[GGA-PBEsol] Sr2CoTeO6 (space group P21/c), Sb substituting for Co, 1 in 4: total spin magnetic moment of the cell = 8 Bohr magnetons, highest spin magnetic moment among all atomic sites = 2.350 Bohr magnetons
[HSE] Ge₄S₂SeTe (space group P2₁/m), (010)-oriented surface, 3.9 Å slab (remark: doubtful: it includes the strain energy of another functional's geometry): specific surface energy = 0.06 J m-2
[PET-OMAD-S (machine-learned potential)] Ga₅N₃SeS₂ (space group Pmm2): formation energy = -0.53 eV per atom
[mTASK] CsNaPb₂Br₆ (space group R3), neutral vacancy on the Pb sublattice (site 2 of 2), supercell of 40 atoms (remark: doubtful: the moment doesn't fit the electron count, so bands are partly filled on this k-mesh): total spin magnetic moment of the cell = 1.001 Bohr magnetons, highest spin magnetic moment among all atomic sites = 0.100 Bohr magnetons
[GGA-PBEsol] Pt2NiCu3 (space group I41/amd), (001) surface, 5.5 Å film: specific surface energy = 2.04 J m-2
[HSE] TaNb₃S₈ (space group Immm): formation energy = -0.97 eV per atom
[r²SCAN] RuNbO₄ (space group I4₁md), (110)-oriented surface, 4.8 Å slab: specific surface energy = 1.27 J m-2
[DFT-LDA] Ca₃Ir₂Si₄ (space group C2/m), Ta-for-Ca substitution (8-fold site), 1/9 substitution: density of electronic states g(E) within roughly 0.4 eV on either side of the Fermi level = 0.437 states/eV per atom
[HISS] Mg₂LaAs₂, film with its surfaces parallel to the (101̄1) planes, around 10 Å in thickness, indices relative to the ordered structure's axes: calculated band gap = 0.00 eV
[GGA-PBEsol] Al₂BP₂As (space group I4̄m2), (100)-oriented surface, 9.1 Å slab: specific surface energy = 0.83 J m-2
[PBEsol+D3(BJ)] KRbSnI₆ (space group Pc) (remark: doubtful: it includes the strain energy of another functional's geometry): formation energy = -1.26 eV per atom
[HSE] La₂Se₃ (space group P2₁/m), (110)-oriented surface, 11.3 Å slab: specific surface energy = 0.57 J m-2
[HISS] MgYAu2Zn2 (space group P-3m1), Ga substituting for Zn, 1 in 12: density of electronic states g(E) within roughly 0.4 eV on either side of the Fermi level = 0.355 states/eV per atom
[CHGNet 0.3.0 (machine-learned potential)] Mn₂Ga₂Si (space group P3̄m1): volume per atom = 14.4 A^3/atom
[r²SCAN] LiCr₂IO₆ (space group R3): magnetic moment = 0.60 μB/atom
[GGA-PBEsol] SrCaCuGe₂Si (space group Fmmm), Ti-for-Ca substitution, 1/4 substitution: density of electronic states g(E) within roughly 0.4 eV on either side of the Fermi level = 0.353 states/eV per atom, electron spin polarization in an energy window around EF = 6.94 %